compound	space group	system	method	remark	result
anatase (TiO<sub>2</sub>)	-	Pd<sub>i</sub>	r2SCAN meta-GGA	-	Bader charge on Pd for defect charge state q = +4 1.42 e; Bader charge on Pd for defect charge state q = +2 0.84 e; Bader charge on Pd for defect charge state q = +1 0.56 e; Bader charge on Pd for defect charge state q = 0 0.26 e
monoclinic ZrO<sub>2</sub>	-	Pd<sub>Zr</sub>	r2SCAN meta-GGA	-	Bader charge on Pd for defect charge state q = 0 1.53 e; Bader charge on Pd for defect charge state q = -1 1.32 e; Bader charge on Pd for defect charge state q = -2 0.93 e; Bader charge on Pd for defect charge state q = -3 0.62 e; Bader charge on Pd for defect charge state q = -4 0.13 e
corundum (Al<sub>2</sub>O<sub>3</sub>)	-	Pd<sub>i</sub>	r2SCAN meta-GGA	the guest may have taken a host atom's site	Bader charge on Pd for defect charge state q = +4 1.51 e; Bader charge on Pd for defect charge state q = +3 1.28 e
zinc-blende Ge<sub>0.5</sub>Si<sub>0.5</sub>	-	Pd<sub>Si</sub>	r2SCAN meta-GGA	-	Bader charge on Pd for defect charge state q = 0 -0.47 e; Bader charge on Pd for defect charge state q = -1 -0.55 e
ZnO	-	Pd<sub>Zn</sub>	r2SCAN meta-GGA	-	Bader charge on Pd for defect charge state q = +1 1.12 e; Bader charge on Pd for defect charge state q = 0 0.88 e; Bader charge on Pd for defect charge state q = -1 0.47 e
Si2ON2	Cmc21	Pd on Si's site	r2SCAN meta-GGA	this charge state isn't settled	Bader charge on Pd for defect charge state q = 0 1.16 e; Bader charge on Pd for defect charge state q = -2 0.75 e
β-Si3N4	P63/m	Pd on Si's site	r2SCAN meta-GGA	-	Bader charge on Pd for defect charge state q = +2 1.17 e; Bader charge on Pd for defect charge state q = +1 1.12 e; Bader charge on Pd for defect charge state q = -3 0.28 e; Bader charge on Pd for defect charge state q = -4 -0.14 e
monoclinic HfO2	P21/c	Pd on Hf's site	r2SCAN meta-GGA	-	Bader charge on Pd for defect charge state q = 0 1.52 e; Bader charge on Pd for defect charge state q = -1 1.32 e; Bader charge on Pd for defect charge state q = -2 0.93 e; Bader charge on Pd for defect charge state q = -3 0.60 e; Bader charge on Pd for defect charge state q = -4 0.09 e